Computed values

crystal & space group & system & functional & result \\
\hline
TaW3 & Immm, orthorhombic & (001) in-plane biaxial strain of -1% & r2SCAN+SOC & volume 16.2 Å³/atom \\
SrThF6 & Fm-3m & - & PBEsol & lowest optical phonon at the zone centre (negative if imaginary) 31.53 cm⁻¹; mean electronic relative permittivity 1.873; long-wavelength refractive index (mean over directions) 1.369; birefringence (extraordinary less ordinary index) 0.000 \\